We ran r²SCAN on Zr on Al's site in Mo3Al [Pm-3n] (rich limits set by the pure elements or spontaneous vacancies, ignoring other compounds) (remark: not checked against measurements) and found that its dissolution energy of Zr from bulk Zr (Mo-rich) is 1.10 eV and its dissolution energy of Zr from bulk Zr (Al-rich) is 2.13 eV.

When polar orthorhombic (Pca21) Hf0.5Zr0.5O2 with Al on 6.25% of the cation sites and P on 6.25% of the cation sites (stress-free, one quasi-random Hf14Zr14Al2P2O64 cell, single domain, axis 1 the long one and 3 along the polarization as counted from fluorite) is calculated with HSE06 (remark: not checked against measurements), the e31 is -2.58 C m⁻², the e32 is -1.53 C m⁻², the e15 is -0.51 C m⁻² and the e24 is 0.51 C m⁻².

We ran r2SCAN ΔSCF on a Zn atom (neighbours O at 2.00, 2.02 and 2.06 Å; H at 1.61 Å; nearest metal Zn at 3.07 Å; 1.61 Å from the defect) at an O vacancy with one H 2.4 Å away (charge -1; as H on metal; the missing O was bonded to 2 In and 2 Zn; the metals nearest to the vacant site are In at 1.8 Å, Zn at 2.2 Å, In at 2.4 Å, Zn at 2.4 Å and Zn at 3.5 Å) in non-crystalline In-Zn oxide of metal composition In:Zn = 1:2 (remark: not checked against measurements; a learned potential made the glass; it may ionize in a larger cell; metals trap two of the electrons, and in HSE06 such forms are almost never as stable as charge +1; without the cell's charged background, about 0.2 eV higher per unit of positive charge) and found that its ΔBE(Zn 2p) relative to the Zn mean in the defect-free film is 0.12 eV.

We ran PBEsol ΔSCF on r2SCAN geometries on an N atom (bonded to 5 Ti at 2.07 to 2.20 Å; 3.1 Å from the defect's centre; in the electrode's outer plane) at N on O's site (1.9 Å into the amorphous Al2O3 from the electrode's outer plane) in a stack of TiN(001)/a-Al₂O₃/TiN(001) (+5.2 O/nm²) (remark: atoms' shifts narrowly missed their lab check; one small model of the interface; the stack has a lower, rebuilt form) and found that its E_B(N 1s, with defect) − E_B(N 1s, same atom without defect) is -0.14 eV, its N 1s core-level shift in the initial-state approximation, with respect to the same atom in the absence of the defect is -0.16 eV and its final-state component of the N 1s CLS vs. the same atom in the defect-free cell is 0.02 eV.

We ran PBEsol on r2SCAN+rVV10 geometries on an unsupported 5-cation-layer HfO₂ (111) slab cleaved from the centrosymmetric orthorhombic Pbcn phase (indexed on a 4.9 × 5.7 × 5.2 Å cell, with 1 HF taken up on each face per 48 Å² cell) (remark: not checked against measurements; the bare film is only metastable; it may have no barrier to the lower form; only metastable) and found that its binding energy per adsorbed HF relative to the pristine film (negative for favorable binding) is -2.429 eV.

When the gas-phase protolysis Ga(CH3)F2 + HF → GaF3 + CH4 is calculated with ωB97X-D3(BJ), the distance between the newly bonded Ga and F atoms in the first product is 1.73 angstrom, the MBO of the newly formed Ga–F bond in product 1 is 1.06, the Ga Hirshfeld charge (first product) is 0.83 e, the length of the newly formed H–C bond in the second product is 1.10 angstrom and the MBO(H–C) for the new bond in the second product is 1.00.

We ran ωB97M-V/C-PCM//B3LYP-D4 on the reaction in which H₂O₂ in water oxidizes the gallium–phosphorus bond of the GaP model cluster Ga(OH)₂(H₂O)-PH₂ (6 further explicit waters, etchant at 1 mol/L, multistep oxidation) (remark: this method missed its lab check; probably too high, as this functional overestimates saddles with a long O-O bond; the metal has fewer neighbors than in many solids, so may react far more easily than its film; the metal may hold too few waters; ωB97M-V's barriers on metals are below measured ones) and found that its maximum Gibbs energy rise from the reactants or any minimum to a later transition state at 25 °C is 94.9 kJ/mol and its log₁₀(k_TST/s⁻¹) per bond (25 °C, [etchant] = 1 M) is -3.8.

We ran ωB97M-V//r2SCAN+rVV10 on the reaction BH2* → BH* + H* (decomposition of an adsorbed fragment; the group's H moves to a surface C atom that is bonded to its site) at the two atoms of one dimer (C-BH2 and bare C) on diamond(001)-2×1 with H on all other surface sites (1.01 nm² cell) (remark: not checked against measurements; other bonds change too; the surface rearranged as it relaxed) and found that its reaction energy is 0.24 eV.

When the reaction Sb2(g) → Sb2* (adsorption of a growth species) on bare GaAs(111)B surface in its (2×2) phase (1.66 nm² cell) is calculated with HSE06-D3(BJ)//r2SCAN+rVV10 (remark: not checked against measurements; a bond of the slab itself opens), the E_ad (< 0 for a bound adsorbate) is -2.23 eV.

When a Si vacancy plus 2 H atoms near the interface of Si₂N₂O on an Si(001) substrate (3.5 Å into the Si from interface 1) is calculated with HISS (remark: one site in one model; one charge is only metastable; the same calculation in HSE06 missed its lab check), the -1/-2 CTL with respect to the VBM of Si is 1.67 eV.

When Sc on Al's site in InAl3P4 [P-43m] (an ordered alloy) is calculated with r2SCAN with HSE06 band edges, the sole stable charge state is 0.00 e.

We ran RPBE + dilute-defect thermodynamics with r2SCAN vibrations on Mo on Si's site in MoSi2 [I4/mmm] (remark: not checked against measurements; may not be converged with the cell's size) and found that its base-10 logarithm of the equilibrium number of defects per lattice site at 400 °C in the stoichiometric compound is -31.9, its log10 c_eq (per lattice site) at 400 °C, Mo-rich by 0.2 at.% is -2.7 and its log10 c_eq (per lattice site) at 400 °C, Si-rich by 0.2 at.% is -50.9.

When W on Si's site near the interface of SiO2 on Si(001) (model 3) (1.4 Å into the amorphous SiO2 from interface 2, at a site bonded to 4 O) is calculated with TASK (remark: one site in one model; one charge is only metastable; not converged with the cell's size; the same calculation in HSE06 missed its lab check), the +2/+1 CTL with respect to the VBM of Si is -0.69 eV.

When In and La co-doped wurtzite AlN (8.33% and 8.33% of cation sites, respectively) (stress-free, one quasi-random Al40In4La4N48 cell, lowest unconstrained path found for polarization reversal in 48 formula units) is calculated with r2SCAN+rVV10 (remark: not checked against measurements), the switching barrier E_b is 69.6 meV per formula unit.

When the gas-phase reaction WCl5 + cyclo[OSiH2OSiH2OSiH2OSiH2] → W(OSiH2OSiH2OSiH2OSiH2Cl)Cl4 (second reactant: a molecular model of a siloxane ring of four Si; surface modeled: silica) is calculated with transition-state theory with Eckart tunneling on PBE0-D3(BJ)//ωB97X-D3(BJ) (ωB97X-V for some structures) (remark: not checked against measurements; strong spin-orbit coupling is left out), the log10 of the high-pressure-limit rate constant (cm³ molecule⁻¹ s⁻¹) at 100 °C is -20.2, the log10 of the high-pressure-limit rate constant (cm³ molecule⁻¹ s⁻¹) at 200 °C is -19.3, the log10 of the high-pressure-limit rate constant (cm³ molecule⁻¹ s⁻¹) at 300 °C is -18.6 and the log10 of the high-pressure-limit rate constant (cm³ molecule⁻¹ s⁻¹) at 400 °C is -18.1.

When the Mo_{Al} defect in sapphire (alumina) (charge -1, spin 1, about C3 symmetry, nucleus: Al with 6 O at 1.88 to 2.00 Å, 2.53 Å from the atom with the most spin) is calculated with PBEsol on HSE06 geometries (remark: the isotropic part lacks core polarization), the isotropic hyperfine parameter a for ²⁷Al is -13.0 MHz and the ²⁷Al anisotropic hyperfine constant b (A∥ = a + 2b) is 0.32 MHz.

When dissolved Sc in HfB2 [P6/mmm] (rich limits set by the pure elements or spontaneous vacancies, ignoring other compounds) is calculated with RPBE on r2SCAN geometries (remark: the same calculation in r2SCAN missed its lab check; may not be converged with the cell's size; this route is in doubt), the Q (V_Hf mechanism, equilibrium, Hf-rich, from the most stable site) is 10.70 eV and the equilibrium activation energy Q for diffusion via Hf vacancies in the B-rich limit, measured from its lowest-energy site is 7.77 eV.

When a single Zr adatom at an A step (with a square microfacet) of Rh(111) is calculated with transition-state theory on RPBE with PBEsol's prefactor (remark: the same calculation in r2SCAN+rVV10 missed its lab check on barriers), the single-path hop rate of a step-attached adatom along the step foot at 25 °C is 1.3e+06 s⁻¹, the single-path hop rate of a step-attached adatom along the step foot at 100 °C is 2.4e+07 s⁻¹, the single-path hop rate of a step-attached adatom along the step foot at 250 °C is 6.7e+08 s⁻¹ and the single-path hop rate of a step-attached adatom along the step foot at 400 °C is 4.3e+09 s⁻¹.

When a regular Si-O bond near the interface of amorphous-SiO₂-supported orthorhombic Hf₀.₅Zr₀.₅O₂(100) (0.6 Å into the amorphous SiO2 from interface 1, total charge 0, reaction: among the atoms of Si-O + NH3, a step that breaks Hf-O, Hf-O and N-H and forms Hf-O and O-H) is calculated with r2SCAN+rVV10 + transition-state theory with a kT/h prefactor (remark: one path at one site in one model; a more direct path may be much lower; not checked against measurements), the common logarithm of the forward rate coefficient in s⁻¹, with zero-point correction, at 125 °C is -20.7, the common logarithm of the forward rate coefficient in s⁻¹, with zero-point correction, at 400 °C is -6.7, the log10 of the ZPE-corrected reverse rate constant in s⁻¹ at 125 °C is 10.1 and the log10 of the ZPE-corrected reverse rate constant in s⁻¹ at 400 °C is 11.5.

We ran rev-vdW-DF2 on the band of the bend of GeH bonded to three Si (2 modes per cell) at the reacting site after the step H2O(g) → OH* + H* (at neighbouring atoms of two dimers in one row (bare Ge and bare Ge)) on bare Si(001)-2×1 (2.4 nm² cell) (remark: not checked against measurements; the product may have lower forms) and found that its infrared intensity I_⊥ (per cell, field perpendicular to the surface plane) is 0.0 km/mol.

We ran DD-PBE0 on interstitial oxygen in amorphous indium gallium zinc oxide (In:Ga:Zn = 1:3:2) (at a site where it rests at charge 0 as a peroxide ion, with O bonded to Ga at 1.94 Å, Ga at 2.12 Å, and O bonded to Zn at 2.02 Å, Ga at 2.16 Å, Zn at 2.19 Å) (remark: a learned potential made the glass; not checked against measurements, and a related check on crystals missed; a single hole may be bound too weakly; one site in one model; a lower form of another sort isn't counted) and found that its E_c − ε(−1/0) is 1.90 eV, its E_c − ε(−2/−1) is 2.50 eV, its ε(−1/0) − E_v is 2.02 eV and its ε(−2/−1) − E_v is 1.42 eV.

We ran r2SCAN on r2SCAN+rVV10 geometries on intact adsorbed SiH3(NMe2) on adsorbate-free Al (111) facet (coverage 0.91 per nm²) and found that its work function (WF) of the surface with the adsorbed species is 3.14 eV.

When the intermediate in the aqueous cleavage of the Si-Si bond of SiH(OH)-Si on an edge of a ten-atom cage cut from silicon and capped with H, as on a (100) face (a cluster model of silicon) by water (helped by NH3) (3 further explicit waters, etchant at 1 mol/L, direct path with no adduct; at this point: with the bond broken and a new group on the center) is calculated with B3LYP-D4/C-PCM, the internuclear distance of the scissile Si–Si bond to the leaving group is 4.150 angstrom.

When CH₃CH₂I* dissociation to CH₂CH₂I* and H* on Ru(0001) with 1.9 preadsorbed methylcyclopentadienyl groups per nm² (1.59 nm² cell) is calculated with optB88-vdW//rev-vdW-DF2 (remark: not checked against measurements; an adsorbed state may be short-lived), the Δ_rE for separately adsorbed species is 0.12 eV.

We ran HSE06 on the Va_{N}–Si_{Al} pair in AlN (aluminum nitride) (charge -1, spin 1/2, about Cs symmetry, nucleus: Al with 4 N at 1.86 to 1.90 Å, 5.24 Å from the atom with the most spin, mean of 2 alike) (remark: the isotropic part lacks core polarization) and found that its isotropic hyperfine parameter a for ²⁷Al is 28.3 MHz and its ²⁷Al anisotropic hyperfine constant b (A∥ = a + 2b) is 1.71 MHz.

We ran LAK on r2SCAN geometries on a Zn atom (with a share of the trapped electrons; neighbours O at 1.94, 2.01 and 2.20 Å; nearest metal In at 2.65 Å; 1.89 Å from the defect) at an O vacancy holding one H (charge -1; as H on metal; the missing O was bonded to 2 In, 1 Ga and 1 Zn; nearest metals In at 1.8 Å, Zn at 1.9 Å, Ga at 2.3 Å, In at 2.6 Å and Zn at 3.0 Å) in InGaZnO₄ with an amorphous structure (remark: such values missed their lab check; a learned potential made the glass; it may ionize in a larger cell; metals trap two of the electrons, and in HSE06 such forms are almost never as stable as charge +1) and found that its ⁶⁷Zn NQCC (C_Q) is 21.5 MHz and its electric field gradient asymmetry parameter is 0.78.

We ran r²SCAN on Zn₂SnO₄ (P₄₁₂₂) with F at 1.5×10²¹ cm⁻³ on 3.12% of O sites (periodic array of neutral dopants, site beside 3 Zn and 1 Sn, at the undoped r2SCAN lattice, site symmetry 1, no spin-orbit coupling) (remark: the same calculation in HSE06 missed its lab check; another form is close in energy, and other methods may prefer it) and found that its calculated Δ(E_C − E_V) on doping for the host-like band edges is -0.074 eV.

We ran RPBE on r2SCAN+rVV10 geometries on a shorted capacitor of polar (Pca21) Hf0.5Zr0.5O2 (001) between Mo(110) electrodes (8 cation planes thick, ordered alloy, bcc Mo strained to fit the film, abrupt single-domain model, polarization counted from cubic fluorite, with Ti in place of the metal of the electrode's first plane at its top interface, at the bottom electrode) (remark: the same calculation in r2SCAN+rVV10 missed its lab check; a band edge is near the Fermi level in r2SCAN+rVV10, so carriers may spill into the film; electrons in the film probably pin an interface's barrier; includes any change in the interface's bonding) and found that its ferroelectric modulation of the electron barrier height (polarisation away from minus towards the electrode) is -0.17 eV.

When one impact of a neutral 5 eV O atom on reconstructed bare β-Si₃N₄(0001) (incident along the normal, aimed at a point 0.1 Å from the highest Si atom, on a line that passes 0.10 Å from Si 0.6 Å below the top and 1.66 Å from N at the top, slab at 0 K) is calculated with r2SCAN+rVV10 on r2SCAN geometries (remark: not checked against measurements; one trajectory, not a mean), the net reaction energy of the O impact, relaxed slab with O and all ejecta at rest, against the untouched slab and free projectile is -3.61 eV.

We ran HSE06 ΔSCF on r2SCAN geometries on the O_{P}–Mg_{In} pair in InP (indium phosphide) (charge 0, atom: Mg with 1 O at 2.09 Å and 3 P at 2.57 Å, part of the defect) (remark: such values missed their lab check, which had only other elements; one k-point can split like atoms by about 0.3 eV; the frozen core may make Mg's shifts 10 to 20% too large) and found that its Mg 2p BE shift referenced to the magnesium-on-indium defect with charge -1 is 1.10 eV.

We ran DD-r2SCAN on the P_{Si}–C_{O} pair in α-quartz silica (net spin 2 μB at charge +1 and 1 μB at charge 0) and found that its ΔQ (+1/0) is 1.74 amu^½ Å and its largest shift in atomic position between the relaxed +1 and 0 charge states is 0.20 angstrom.

We ran HISS on an O vacancy with added N near the interface of amorphous SiO2 on amorphous InGaZnO4 (1.3 Å into the amorphous InGaZnO4 from interface 1) (remark: one site in one model; a lower structure may be missing; the passivant doesn't stay bonded at the defect; includes a wider rearrangement of the stack; an unsure charge correction; not checked against measurements) and found that its passivation energy with respect to molecular N₂ for E_F at midgap of amorphous InGaZnO₄ (exothermic < 0) is 0.49 eV and its ΔE of the reaction defect + NH₃ → passivated defect + 3/2 H₂ at E_F = midgap of amorphous InGaZnO₄ (ΔE < 0 exothermic) is 1.72 eV.